{"formula": "hydroxylated α-Al2O3(0001), with 5.1 terminal OH and 5.1 bridging OH per nm²", "case": "N atom (bonded to 2 C, and to Al of the surface) of intact adsorbed pyridine, coverage 0.73 per nm²", "xc": "HSE06 ΔSCF on r2SCAN+rVV10 geometries", "remark": "a bond of the surface opens", "core-level N 1s binding energy (from the vacuum level of the adsorbate-free surface, calibrated to one measured line) [eV]": 406.34}
{"formula": "near-interface interstitial H atom in the SiO2-on-GaN(1-100) stack", "case": "5.3 Å into the GaN from interface 1, bonded to 1 N at charge +1, bonded to 3 Ga at charge -1", "xc": "r²SCAN", "remark": "one site in one model; shallow levels aren't counted; its depth differs with its charge", "stable charge with the Fermi level at the VBM of GaN [e]": 1, "stable charge with the Fermi level at the CBM of GaN [e]": -1}
{"formula": "Si(110) covered with hydrogen except at the reacting site", "case": "band of the Si-Cl stretch of Cl bonded to Si (one mode per cell) at the reacting site after the step SnCl4(g) → SnCl3* + Cl* (at two bonded surface atoms (bare Si and bare Si)), 1.3 nm² cell", "xc": "PBEsol", "remark": "the product may have lower forms", "harmonic wavenumber [cm-1]": 515}
{"formula": "HfO2/SiO2 (IL)/Si(110)", "case": "O vacancy (charge 0; 2.2 Å into the amorphous SiO2 from the SiO2/HfO2 interface nearest the channel's upper face; nearest its centre are Si at 1.3 Å, Hf at 1.9 Å and O at 2.6 Å) in a stack", "xc": "PBEsol on HSE06 geometries", "remark": "atoms' shifts narrowly missed their lab check; one small model of the interface", "initial-state O 1s binding-energy shift caused by the defect (one atom 3.4 Å from the defect's centre) [eV]": -0.04, "initial-state O 1s binding-energy shift caused by the defect (one atom 3.6 Å from the defect's centre) [eV]": 0.01, "initial-state Si 2p binding-energy shift caused by the defect (one atom 3.7 Å from the defect's centre) [eV]": 0.01, "initial-state O 1s binding-energy shift caused by the defect (one atom 3.8 Å from the defect's centre, the lower in value of 2 sorts there) [eV]": 0.06, "initial-state O 1s binding-energy shift caused by the defect (one atom 3.8 Å from the defect's centre, the higher in value of 2 sorts there) [eV]": 0.25, "initial-state O 1s binding-energy shift caused by the defect (one atom 3.9 Å from the defect's centre) [eV]": 0.05}
{"formula": "In2O3 with an amorphous structure", "case": "In atom (bonded to 5 O; 2.84 Å from the defect) at interstitial H (charge -1; as a hydroxyl; nearest metals In at 2.5 Å, In at 2.7 Å, In at 2.8 Å, In at 2.9 Å and In at 2.9 Å)", "xc": "LAK on r2SCAN geometries", "remark": "such values missed their lab check, which had only other elements; a learned potential made the glass; it may ionize in a larger cell; metals trap two of the electrons, and in HSE06 such forms are almost never as stable as charge +1; includes a lasting rearrangement of the glass", "quadrupole coupling C_Q of ¹¹⁵In [MHz]": -155}
{"formula": "amorphous ternary oxide containing indium and gallium in a mole ratio of 3 to 1", "case": "In atom (bonded to 6 O; 2.59 Å from the defect) at interstitial H (charge -1; as a hydroxyl; nearest metals In at 2.6 Å, In at 2.6 Å, In at 3.0 Å, In at 3.0 Å and Ga at 3.2 Å)", "xc": "r²SCAN", "remark": "not checked against measurements; a learned potential made the glass; it may ionize in a larger cell; metals trap two of the electrons, and in HSE06 such forms are almost never as stable as charge +1; includes a lasting rearrangement of the glass; without the cell's charged background, about 0.2 eV higher per unit of positive charge; with the core hole its sign may differ", "initial-state In 1s binding-energy shift (relative to its element's mean in the defect-free film) [eV]": -0.31, "initial-state In 1s binding-energy shift (relative to the same atom without the defect) [eV]": 0.10}
{"formula": "Si-substituted wurtzite AlN (cation-site fraction 6.25%) with compensating cation vacancies (cation-site fraction 2.08%)", "case": "(0001) film at +1% biaxial strain, one quasi-random Al44Si3N48 cell, uniform polarization reversal through the layered hexagonal structure", "xc": "HSE06 on r2SCAN+rVV10 geometries", "calculated band gap (at the transition state) [eV]": 4.61}
{"formula": "germanium", "case": "vacancy-F pair (V_Ge–F_i), at the measured lattice, charge 0, spin 1/2, about Cs symmetry, nucleus: Ge with 4 Ge at 2.44 to 2.47 Å, 6.08 Å from the atom with the most spin, mean of 2 alike", "xc": "PBEsol on HSE06 geometries", "remark": "sensitive to the k-mesh", "net spin on the atom (in its Voronoi cell) [electrons]": 0.016}
{"formula": "amorphous indium gallium zinc oxide with an atomic ratio of In:Ga:Zn = 2:1:1", "case": "In atom (bonded to 5 O; 3.36 Å from the defect) at interstitial H (charge -1; as a hydroxyl; nearest metals Zn at 2.4 Å, Zn at 2.4 Å, Ga at 2.8 Å, In at 2.9 Å and Ga at 3.0 Å)", "xc": "r²SCAN", "remark": "not checked against measurements; a learned potential made the glass; it may ionize in a larger cell; metals trap two of the electrons, and in HSE06 such forms are almost never as stable as charge +1; without the cell's charged background, about 0.2 eV higher per unit of positive charge; with the core hole its sign may differ", "initial-state In 1s binding-energy shift (relative to its element's mean in the defect-free film) [eV]": -0.33, "initial-state In 1s binding-energy shift (relative to the same atom without the defect) [eV]": -0.10}
{"formula": "vanadium nitride", "sg": "P-6m2", "case": "Ge diffusion via vacancies, on N's site, paired with a vacancy of N, rich limits set by the pure elements or spontaneous vacancies, ignoring other compounds", "xc": "PBEsol on r2SCAN geometries", "remark": "the same calculation in r2SCAN missed its lab check; a structure wasn't relaxed in its final electronic state; diffusion in real samples may be far faster", "activation energy of diffusion with equilibrium vacancies (V-rich) [eV]": 4.31, "activation energy of diffusion with equilibrium vacancies (N-rich) [eV]": 7.06}
{"formula": "(-111) HfF4 surface", "case": "reaction Hf(NMe2)2* + F* + Ga(NMe2)3(g) → Hf(NMe2)3* + GaF(NMe2)2(g) at a top Hf atom (originally bonded to 6 F), 1.78 nm² cell", "xc": "r2SCAN+rVV10", "remark": "not checked against measurements; a state may be metastable", "reaction energy of the ligand's uptake [eV]": 0.38}
{"formula": "F-43m BP host with germanium incorporated at 1.56% of the boron lattice positions (6.7×10²⁰ cm⁻³)", "case": "periodic array of neutral dopants, at the undoped r2SCAN lattice, no spin-orbit coupling", "xc": "HSE06 on r2SCAN geometries", "remark": "this method missed its lab check", "optical effective mass (undoped host with as many electrons in rigid bands) [m_e]": 0.371, "unscreened plasma energy (undoped host with as many electrons in rigid bands) [eV]": 1.58}
{"formula": "gaseous NiH(iPr-amd)", "case": "name: (N,N'-diisopropylacetamidinato)hydridonickel", "xc": "B2GP-PLYP-D3(BJ)//ωB97X-D3(BJ)", "remark": "not checked against measurements; a ground state's spin is unsure", "adiabatic ionization energy [eV]": 7.33}
{"formula": "hexagonal lanthanum oxide", "case": "Al-Hf pair (Al_La–Hf_La), in its lowest form at each charge", "xc": "DD-r2SCAN", "remark": "not checked against measurements", "transition level above valence band (+1/-1) [eV]": 5.32, "pressure coefficient of the transition level's height above the valence band (+1/-1) [meV/GPa]": 10, "pressure coefficient of the transition level's depth below the conduction band (+1/-1) [meV/GPa]": -7}
{"formula": "bare W(110)", "case": "Cl atom (in Cl3Si; bonded to Si, and to W of the surface; one of 2 alike) of the adsorbed product of the step SiCl4 → SiCl3* + Cl*, coverage 0.88 per nm²", "xc": "r2SCAN+rVV10", "remark": "the product may have lower forms", "bond length Cl-Si [Å]": 2.20, "bond length Cl-W (to the surface) [Å]": 2.58, "height above the adsorbate-free surface's top heavy atom [Å]": 2.7}
{"formula": "Au monomer on Mo(100)", "xc": "PBEsol", "energy change on exchange with a surface atom [eV]": 0.143}
{"formula": "aminated (001) surface of monoclinic HfO2 with 3.8 bridging NH2 and 3.8 bridging OH groups per nm²", "case": "surface N atom (bonded to 2 H, and to C of the adsorbate; donating an H bond to O; 1.7 Å above the adsorbate-free surface's top heavy atom) beside reacted CoCp(CO)2 (turned into C7H7CoNO2 (with NH2 from the slab, on Hf)), coverage 0.95 per nm²", "xc": "HSE06 ΔSCF on r2SCAN+rVV10 geometries", "remark": "its lab check passed, but had no case like this; the surface is metastable, as it has a lower form; other products may be lower; less sure, as electrons probably drifted into a level that the hole pulls down", "core-level N 1s binding energy (from the vacuum level of the adsorbate-free surface, calibrated to one measured line) [eV]": 404.40}
{"formula": "amorphous ternary oxide containing indium and gallium in a mole ratio of 1 to 2", "case": "O atom (bonded to 1 In and 2 Ga; 2.97 Å from the defect) at an O vacancy (charge +2; the missing O was bonded to 1 In and 3 Ga; nearest metals Ga at 1.8 Å, Ga at 2.3 Å, In at 2.8 Å, Ga at 3.2 Å and Ga at 3.5 Å)", "xc": "r²SCAN", "remark": "such values missed their lab check; a learned potential made the glass", "quadrupole coupling C_Q of ¹⁷O [MHz]": 3.87, "field-gradient asymmetry η": 0.85}
{"formula": "Zn/Ta co-substituted anatase TiO2 with 4 Zn and 8 Ta on the Ti sublattice per 12 f.u.", "case": "lowest arrangement found, stress-free, space group P-1, the ideal anatase cell's axes a ≤ b", "xc": "r2SCAN+rVV10", "remark": "not checked against measurements", "lattice constant a [Å]": 3.857, "lattice constant b [Å]": 3.876, "lattice constant c [Å]": 10.206, "volume per formula unit [Å³]": 38.13, "largest deviation of a cell angle from 90° [degrees]": 0.6}
{"formula": "OH-terminated amorphous InGaZnO4 (6.9 OH nm⁻²)", "case": "band of the bend of OH bonded to Ga and W (mixed with the symmetric Ga-O stretch of OH bonded to Ga and W; the 2nd highest in wavenumber of 3 such; one mode per cell) at the reacting site after the step O-WF5* + H2O → O-WF4(OH)* + HF (earlier: WF6 binds at O-H and loses F as HF), 1.2 nm² cell", "xc": "rev-vdW-DF2", "remark": "not checked against measurements; one small patch, and a learned potential made the glass; the product may have lower forms", "infrared intensity (per cell, field normal to the surface) [km/mol]": 3.8}
{"formula": "cobalt disilicide", "sg": "Fm-3m", "case": "Nb-vacancy pair (Nb_i–V_Co), in a hole beside the vacant site", "xc": "r2SCAN + defect scattering theory", "remark": "not checked against measurements", "residual resistivity in the dilute limit [μΩ cm per at.%]": 20.1}
{"formula": "amorphous In-Ga oxide (In:Ga = 1:5)", "case": "O atom (bonded to 1 In and 2 Ga; 3.55 Å from the defect) at an O vacancy (charge 0; the missing O was bonded to 1 In and 2 Ga; nearest metals Ga at 1.3 Å, Ga at 1.4 Å, In at 2.6 Å, Ga at 3.3 Å and In at 3.7 Å)", "xc": "HSE06 on r2SCAN geometries", "remark": "such values missed their lab check; a learned potential made the glass", "quadrupole coupling C_Q of ¹⁷O [MHz]": 4.28}
{"formula": "gaseous Cu(nacnac)(NCMe)", "case": "name: (acetonitrile)(N,N'-dimethyl-2,4-pentanediiminato)copper", "xc": "G0W0@ωB97X-D3(BJ)//ωB97X-D3(BJ)", "remark": "not checked against measurements", "binding energy of occupied level 13 (counted from the highest, with levels of like energy grouped) [eV]": 13.1, "binding energy of occupied level 14 (counted from the highest, with levels of like energy grouped) [eV]": 13.5, "binding energy of occupied level 15 (counted from the highest, with levels of like energy grouped) [eV]": 13.5, "binding energy of occupied level 16 (counted from the highest, with levels of like energy grouped) [eV]": 13.7, "binding energy of occupied level 17 (counted from the highest, with levels of like energy grouped) [eV]": 13.9, "binding energy of occupied level 18 (counted from the highest, with levels of like energy grouped) [eV]": 14.3}
{"formula": "isolated Hf atom on substrate-free 1H-WSe2 single layer with two side-by-side through-thickness Se divacancies", "case": "at its deepest site", "xc": "r2SCAN+rVV10", "remark": "at its deepest site the atom has taken the place of one W, which it pushed off", "distance from the sheet's mid-plane [Å]": 0.68, "Bader charge of Hf [e]": 1.60, "Hirshfeld moment of Hf [μB]": 0.10, "net spin moment [μB]": 2, "shortest Hf-Se distance [Å]": 2.58, "shortest Hf-W distance [Å]": 2.62}
{"formula": "clean (001) face of TiSi2 in the C54 structure", "case": "C atom (in C6MoO5; bonded to O and Mo; C-O 1.15 Å, C-Mo 2.05 Å; one of 4 alike) of reacted Mo(CO)6 (split into C6MoO5 (on Si and Ti) and O (on Si and Ti)), coverage 0.64 per nm²", "xc": "r2SCAN ΔSCF on r2SCAN+rVV10 geometries", "remark": "not checked against measurements; the thin slab distorts; the surface is metastable, as it has a lower form; other products may be lower", "core-level C 1s binding-energy shift (relative to C bonded to O and Mo in gaseous hexacarbonylmolybdenum, after adding the adsorbate-free surface's work function) [eV]": -3.54, "initial-state part of the C 1s shift (relative to C bonded to O and Mo in gaseous hexacarbonylmolybdenum, after adding the adsorbate-free surface's work function) [eV]": -1.00, "final-state (screening) part of the C 1s shift (relative to C bonded to O and Mo in gaseous hexacarbonylmolybdenum, after adding the adsorbate-free surface's work function) [eV]": -2.54}
{"formula": "Σ3 (55-1)/(117)[1-10] asymmetric tilt grain boundary in fcc Cu", "case": "pulled along its normal at 0 K with the lateral lattice held, 53-site bicrystal 2.5 Å across at its narrowest with boundaries 13 Å apart", "xc": "r²SCAN", "remark": "not checked against measurements; the boundary rearranged before its highest stress", "change in the ideal tensile strength from the weaker perfect grain's (that being pulled the same way in its smallest cell) [%]": -32.5}
{"formula": "Ru(0001), with a quarter layer of O in hcp hollows (2×2)", "case": "band of the bend of CH bonded to two C and Pt (mixed with the rock of CH3 bonded to Pt; the 5th highest in wavenumber of 5 such; 3 modes per cell) at the reacting site after the step Pt(MeCp)Me3 → C9H15Pt* + H* (Pt(MeCp)Me3 dissociates at a C-H bond of the ring's methyl), 1.0 nm² cell", "xc": "PBEsol", "remark": "such values missed their lab check in r2SCAN+rVV10; the product may have lower forms", "harmonic wavenumber (intensity-weighted mean) [cm-1]": 784}
{"formula": "β-Si3N4(0001) (6.0 OH/nm², 6.0 NH/nm²)", "case": "C atom (in C12H33N4Zr; bonded to 3 H and N; C-N 1.45 Å) of reacted Zr(NEtMe)4 (turned into C12H33N4Zr (with H from the slab, on O)), coverage 0.67 per nm²", "xc": "r2SCAN ΔSCF on r2SCAN+rVV10 geometries", "remark": "not checked against measurements; the surface is metastable, as it has a lower form; other products may be lower", "core-level C 1s binding-energy shift (relative to C bonded to 3 H and N in gaseous Zr(NEtMe)4, a mean over 4 such atoms) [eV]": -0.25, "initial-state part of the C 1s shift (relative to C bonded to 3 H and N in gaseous Zr(NEtMe)4, a mean over 4 such atoms) [eV]": 0.44, "final-state (screening) part of the C 1s shift (relative to C bonded to 3 H and N in gaseous Zr(NEtMe)4, a mean over 4 such atoms) [eV]": -0.69}
{"formula": "Sb at the Cu(111)/Ta2N(0001) coincidence interface (trigonal Ta2N, Ta-terminated)", "case": "one solute atom per 0.72 nm², matched at 13:9 surface cells, rotated by 13.9°, Ta2N strained by -1.2% and -1.2%", "xc": "PBEsol", "remark": "the same calculation in r2SCAN missed its lab check; an idealized interface, with no sites tried inside the Ta2N; the conductor would break within itself first", "Rice-Wang change in the work of separation per solute atom (negative if embrittling) (solute on the Cu fracture surface) [eV]": -1.50}
{"formula": "bixbyite yttrium oxide", "case": "vanadium replacing Y, on the Y site with 6 O neighbours at a mean 2.28 Å, net spin 0 μB at charge +2 and 1 μB at charge +1", "xc": "DD-r2SCAN", "remark": "the host also self-traps holes; such barriers missed their lab check, and real ones can be far lower", "classical capture barrier from the configuration-coordinate curves (hole capture at charge +1) [eV]": 0.28, "Marcus capture barrier (hole capture at charge +1) [eV]": 0.14}
{"formula": "HF-mediated Ge–O bond scission in the GeO2 model cluster Ge(OH)3-OGe(OH)3 in water", "case": "1 further explicit water, etchant at 1 mol/L, an alternative to the lowest path found, associative path", "xc": "ωB97M-V/SMD//B3LYP-D4", "remark": "this method missed its lab check", "Gibbs energy barrier at 25 °C (largest rise from the reactants or any minimum reached first) [kJ/mol]": 40.3}
{"formula": "F-43m InSb host with silicon incorporated at 1.56% of the indium lattice positions (2.3×10²⁰ cm⁻³)", "case": "periodic array of neutral dopants, at the undoped r2SCAN+rVV10 lattice, no spin-orbit coupling", "xc": "r²SCAN", "remark": "not checked against measurements", "number of free electrons per dopant": 1}